pristine iridium (111) substrate, surface Ir atom (bonded to 9 Ir, and to Xe of the adsorbate; level with the adsorbate-free surface's top heavy atom) beside reacted XeF2 (split into Xe (on Ir) and 2 × F (on Ir)), adsorbate coverage of 0.98 per nm² by r²SCAN ΔSCF on r²SCAN+rVV10 geometries (remark: its lab check passed, but had no case like this; other products may be lower) → core-level Ir 4f7/2 binding energy (from the Fermi level, calibrated to one measured line) 60.36 eV, core-level Ir 4f7/2 binding-energy shift (relative to the substrate's own line) -0.45 eV, initial-state part of the Ir 4f7/2 shift (relative to the substrate's own line) -0.43 eV, final-state (screening) part of the Ir 4f7/2 shift (relative to the substrate's own line) -0.02 eV